DFT results

Q: What does r²SCAN give for lithium strontium bismuth oxide (LiSr$_{2}$BiO) (P4/mmm, no. 123)?
A: The Li–O nearest-neighbor distance is 2.29 angstrom, the Sr–O nearest-neighbor distance is 2.56 angstrom and the Sr–Bi nearest-neighbor distance is 3.44 angstrom.

Task: estimate the r²SCAN result for titanium silver boride (TiAgB) (R-3m, no. 166).
Answer: B–B nearest-neighbor distance 1.73 angstrom, Ti–B nearest-neighbor distance 2.32 angstrom and Ti–Ag nearest-neighbor distance 2.88 angstrom

Q: What does r²SCAN give for the Ni-Rh-Zn compound Ni$_{5}$Rh$_{4}$Zn (C2/m, no. 12)?
A: The Ni–Rh nearest-neighbor distance is 2.51 angstrom, the Ni–Ni nearest-neighbor distance is 2.54 angstrom and the Rh–Zn nearest-neighbor distance is 2.59 angstrom.

Task: estimate the r²SCAN result for Ta3Rh4In (Pmma).
Answer: Ta–Rh nearest-neighbor distance 2.71 angstrom and Rh–In nearest-neighbor distance 2.78 angstrom

Q: What does r²SCAN+rVV10 give for palladium thorium selenide (PdTh$_{2}$Se$_{4}$) (Fdd2, no. 43)?
A: The Pd–Se nearest-neighbor distance is 2.52 angstrom and the Th–Se nearest-neighbor distance is 2.94 angstrom.

Q: What does r²SCAN give for LiSnS2 (R-3m)?
A: The Li–S nearest-neighbor distance is 2.67 angstrom and the Sn–S nearest-neighbor distance is 2.71 angstrom.

Task: estimate the r²SCAN result for CsTlSO$_{4}$ (Cmcm, no. 63).
Answer: S–O nearest-neighbor distance 1.48 angstrom, Tl–O nearest-neighbor distance 2.89 angstrom and Cs–O nearest-neighbor distance 3.05 angstrom

Q: What does r²SCAN give for the Ba-Sr-Al compound BaSr$_{4}$Al$_{9}$ (R-3m, no. 166)?
A: The Al–Al nearest-neighbor distance is 2.69 angstrom, the Sr–Al nearest-neighbor distance is 3.35 angstrom and the Ba–Al nearest-neighbor distance is 3.76 angstrom.

Task: estimate the r²SCAN result for B2 TbZn.
Answer: Tb–Zn nearest-neighbor distance 3.08 angstrom

Task: estimate the r²SCAN result for the Ni-Pd compound Ni$_{5}$Pd$_{4}$ (I4/mmm, no. 139).
Answer: Ni–Ni nearest-neighbor distance 2.50 angstrom and Ni–Pd nearest-neighbor distance 2.51 angstrom

Q: What does r²SCAN give for strontium platinum arsenide (SrPtAs) (P-6m2, no. 187)?
A: The Pt–As nearest-neighbor distance is 2.46 angstrom and the Sr–Pt nearest-neighbor distance is 3.34 angstrom.

Q: What does r²SCAN give for Na2CaPbF8 (Pmmm)?
A: The Pb–F nearest-neighbor distance is 2.12 angstrom, the Na–F nearest-neighbor distance is 2.27 angstrom and the Ca–F nearest-neighbor distance is 2.31 angstrom.

Q: What does r²SCAN+rVV10 give for C14H12Br2N8O4Pd (P-1)?
A: The N–H nearest-neighbor distance is 1.03 angstrom, the C–H nearest-neighbor distance is 1.08 angstrom, the C–O nearest-neighbor distance is 1.22 angstrom, the C–N nearest-neighbor distance is 1.32 angstrom, the Pd–N nearest-neighbor distance is 2.00 angstrom and the Pd–Br nearest-neighbor distance is 2.46 angstrom.

Q: What does r²SCAN+rVV10 give for silver gold antimonide (AgAuSb$_{4}$) (P2$_{1}$/c, no. 14)?
A: The Au–Sb nearest-neighbor distance is 2.77 angstrom and the Ag–Sb nearest-neighbor distance is 2.79 angstrom.

Q: What does r²SCAN+rVV10 give for MnTe (Pnma)?
A: The Mn–Te nearest-neighbor distance is 2.71 angstrom.

Q: What does r²SCAN give for L21 Rh$_{2}$MnSb?
A: The Rh–Mn nearest-neighbor distance is 2.72 angstrom and the Rh–Sb nearest-neighbor distance is 2.72 angstrom.

Task: estimate the r²SCAN+rVV10 result for cesium bismuth indium iodide (CsBiIn$_{2}$I$_{6}$) (R3, no. 146).
Answer: Bi–I nearest-neighbor distance 3.05 angstrom, In–I nearest-neighbor distance 3.27 angstrom and Cs–I nearest-neighbor distance 3.82 angstrom

Q: What does r²SCAN+rVV10 give for cesium yttrium indium chloride (CsYIn$_{2}$Cl$_{6}$) (R3, no. 146)?
A: The Y–Cl nearest-neighbor distance is 2.62 angstrom, the In–Cl nearest-neighbor distance is 2.96 angstrom and the Cs–Cl nearest-neighbor distance is 3.30 angstrom.

Task: estimate the r²SCAN+rVV10 result for copper aluminum chloride (CuAlCl$_{5}$) (C2/c, no. 15).
Answer: Al–Cl nearest-neighbor distance 2.11 angstrom and Cu–Cl nearest-neighbor distance 2.30 angstrom

Task: estimate the r²SCAN result for the Ba-Ni-Pd-Zn compound BaNiPdZn (R3m, no. 160).
Answer: Ni–Zn nearest-neighbor distance 2.52 angstrom, Pd–Zn nearest-neighbor distance 2.54 angstrom and Ba–Ni nearest-neighbor distance 2.98 angstrom

Q: What does r²SCAN+rVV10 give for mercury tin selenide (HgSnSe) (R3m, no. 160)?
A: The Sn–Se nearest-neighbor distance is 2.70 angstrom and the Hg–Se nearest-neighbor distance is 3.32 angstrom.

Q: What does r²SCAN give for the Ir-Be compound IrBe$_{5}$ (F-43m, no. 216)?
A: The Be–Be nearest-neighbor distance is 2.09 angstrom and the Ir–Be nearest-neighbor distance is 2.46 angstrom.

Task: estimate the r²SCAN+U result for Ba2ZnNpO6 (Fm-3m).
Answer: Np–O nearest-neighbor distance 2.06 angstrom, Zn–O nearest-neighbor distance 2.12 angstrom and Ba–O nearest-neighbor distance 2.96 angstrom

Task: estimate the r²SCAN+rVV10 result for C7H5NdO7S (P-1).
Answer: H–O nearest-neighbor distance 0.97 angstrom, H–C nearest-neighbor distance 1.08 angstrom, C–O nearest-neighbor distance 1.25 angstrom, C–C nearest-neighbor distance 1.38 angstrom, O–S nearest-neighbor distance 1.45 angstrom and Nd–O nearest-neighbor distance 2.40 angstrom